Calculated properties

At the GGA-PBE level, the neutral point defect Va_Te (site 1 of 2) in Ge4SSeTe2 (space group Pm, #6) (32-atom supercell, elemental reference states) (remark: doubtful: it includes the strain energy of another functional's geometry) shows a defect formation enthalpy ΔH_f of 1.86 eV.

At the GGA-PBE level, the neutral point defect Va_Li (4-fold site) in lithium zinc cadmium arsenide Li4ZnCd3As4 (space group P-43m, #215) (24-atom supercell, elemental reference states) shows a defect formation enthalpy ΔH_f of 1.57 eV.

According to PET-OMat-S (machine-learned potential), a neutral N vacancy in a sheet of AlN (32-atom cell, N-rich) has a defect formation enthalpy ΔH_f of 3.94 eV.

According to revPBE, a neutral Ta-on-Nb antisite (site 1 of 3) in TaNb3N4 (space group Pmm2) (32-atom cell, from the pure elements) (remark: doubtful: it includes the strain energy of another functional's geometry) has a defect formation enthalpy ΔH_f of 0.02 eV.

At the GGA-PBE level, the neutral point defect Va_Ti in TiZnGa2 intermetallic (space group P4/mmm, #123) (32-atom supercell, elemental reference states) shows a defect formation enthalpy ΔH_f of 1.56 eV.

According to PBE+D3(BJ), the neutral point defect Va_Zr in HfZrSe2Te2 (space group Pm, #6) (24-atom supercell, elemental reference states) has a defect formation enthalpy ΔH_f of 4.93 eV.

According to MACE-MPA-0 (machine-learned potential), a neutral Cu interstitial in Pb5S4Se (space group C2/m) (30-atom cell, from the pure elements) has a defect formation enthalpy ΔH_f of 0.82 eV.

At the optB86b-vdW level, the neutral point defect Va_Pd in palladium diselenide (space group Pa-3, #205) (24-atom supercell, Pd-rich conditions) (remark: doubtful: it includes the strain energy of another functional's geometry) shows a defect formation enthalpy ΔH_f of 0.84 eV.

At the GGA-PBE level, a neutral Li vacancy (next to 4 Ag and 4 Li) in Li2AgSn (space group F-43m) (32-atom cell, from the pure elements) shows a defect formation enthalpy ΔH_f of 1.26 eV.

At the r²SCAN level, the neutral point defect Va_Ta (6-fold site) in zirconium tantalum aluminum carbide Zr3Ta3Al2C4 (space group P-3m1, #164) (36-atom supercell, elemental reference states) shows a defect formation enthalpy ΔH_f of 7.10 eV.

According to SCAN, a neutral Al vacancy (site 1 of 7) in WAl4 (space group P1) (30-atom cell, W-rich) (remark: doubtful: it includes the strain energy of another functional's geometry) has a defect formation enthalpy ΔH_f of 3.08 eV.

According to AM05, the neutral point defect Si_Ge (6-fold site) in Ge4SnSiN8 (space group R3m, #160) (28-atom supercell, elemental reference states) (remark: doubtful: it includes the strain energy of another functional's geometry) has a defect formation enthalpy ΔH_f of -2.09 eV.

At the GGA-PBEsol level, the neutral point defect Cu_Li in lithium copper indium selenide LiCuIn2Se4 (space group I-4, #82) (32-atom supercell, elemental reference states) shows a defect formation enthalpy ΔH_f of 1.72 eV.

At the WC level, the neutral point defect Va_Ge in germanium (space group P-3m1, #164) (36-atom supercell, elemental reference states) (remark: doubtful: it includes the strain energy of another functional's geometry) shows a defect formation enthalpy ΔH_f of 1.93 eV. In the lab, Ge (Fd-3m) shows a vacancy formation energy of 192.9 kJ/mol.

According to GGA-PBEsol, the neutral point defect Va_W in ordered Mo0.5W0.5O3 (space group P4mm, #99) (32-atom supercell, elemental reference states) (remark: doubtful: it includes the strain energy of another functional's geometry) has a defect formation enthalpy ΔH_f of 18.48 eV.

At the MACE-MPA-0 (machine-learned potential) level, the neutral point defect C_i in 3C-carborundum (54-atom supercell, C-rich conditions) shows a defect formation enthalpy ΔH_f of 4.86 eV.

According to GGA-PBEsol, a neutral S vacancy (site 1 of 4) in WMo3S4Se4 (space group P3m1) (36-atom cell, from the pure elements) (remark: doubtful: it includes the strain energy of another functional's geometry) has a defect formation enthalpy ΔH_f of 3.57 eV.

At the r²SCAN+D3(BJ)-ATM level, the neutral point defect Va_Si (6-fold site) in Si2GeN4 (space group Imma, #74) (28-atom supercell, elemental reference states) shows a defect formation enthalpy ΔH_f of 9.17 eV.

At the GGA-PBEsol level, the neutral point defect Va_Cl in cesium rubidium palladium chloride CsRbPdCl6 (space group F-43m, #216) (36-atom supercell, elemental reference states) shows a defect formation enthalpy ΔH_f of 1.16 eV.

At the SCAN level, the neutral point defect Va_B in AlB2-type zirconium boride (space group P6/mmm, #191) (24-atom supercell, B-rich conditions) (remark: doubtful: it includes the strain energy of another functional's geometry) shows a defect formation enthalpy ΔH_f of 3.92 eV.

According to LAK, the neutral point defect Al_Ga in scandium aluminum gallium nitride Sc2AlGaN4 (space group P4/mmm, #123) (32-atom supercell, elemental reference states) (remark: doubtful: it includes the strain energy of another functional's geometry) has a defect formation enthalpy ΔH_f of -1.85 eV.

At the vdW-DF-C09 level, the neutral point defect Va_Ag (next to 7 Ag and 3 Se) in potassium silver selenide KAg3Se2 (space group C2/m, #12) (36-atom supercell, elemental reference states) (remark: doubtful: it includes the strain energy of another functional's geometry) shows a defect formation enthalpy ΔH_f of 0.99 eV.

At the GGA-PBE level, the neutral point defect Li_i in ordered Sn0.3Ge0.6Si0.1 (space group Cm, #8) (30-atom supercell, elemental reference states) shows a defect formation enthalpy ΔH_f of -0.05 eV.

At the PET-OMat-S (machine-learned potential) level, the neutral point defect Ru_Mn in MnRu3 intermetallic (space group P6_3/mmc, #194) (24-atom supercell, Mn-rich conditions) shows a defect formation enthalpy ΔH_f of 0.11 eV.

According to GGA-PBEsol, the neutral point defect Va_Ru in ThRu2 intermetallic (space group I4_1/amd, #141) (+1% biaxial (001) strain, 24-atom supercell, Th-rich conditions) has a defect formation enthalpy ΔH_f of 1.28 eV.

At the PET-OMat-S (machine-learned potential) level, the neutral point defect Va_Se in MgGeSSe (space group R3m, #160) (28-atom supercell, elemental reference states) shows a defect formation enthalpy ΔH_f of 2.41 eV.

At the SevenNet-0 (machine-learned potential) level, the neutral point defect Sc_Al in scandium aluminum oxide Sc3AlO6 (space group R3, #146) (40-atom supercell, elemental reference states) shows a defect formation enthalpy ΔH_f of -1.36 eV.

At the GGA-PBEsol level, the neutral point defect Va_Ge (site 10 of 13) in Ge13Si (space group R3m, #160) (42-atom supercell, Ge-rich conditions) (remark: doubtful) shows a defect formation enthalpy ΔH_f of 2.13 eV.

At the DFT-LDA level, the neutral point defect Va_Ga in Cu2GaBSe4 (space group I-4, #82) (32-atom supercell, elemental reference states) shows a defect formation enthalpy ΔH_f of 2.19 eV.

According to PBEsol+D3, the neutral point defect Va_S (next to 3 In) in In3GaSe2S2 (space group P3m1, #156) (32-atom supercell, elemental reference states) (remark: doubtful: it includes the strain energy of another functional's geometry) has a defect formation enthalpy ΔH_f of 2.63 eV.

At the MACE-MPA-0 (machine-learned potential) level, the neutral point defect Ga_In (site 3 of 3) in indium gallium phosphide In5GaP6 (space group P-4m2, #115) (24-atom supercell, elemental reference states) shows a defect formation enthalpy ΔH_f of -0.29 eV.

At the rev-vdW-DF2 level, the neutral point defect S_i in ordered MoS0.5Te1.5 (space group P3m1, #156) (24-atom supercell, elemental reference states) shows a defect formation enthalpy ΔH_f of 1.57 eV.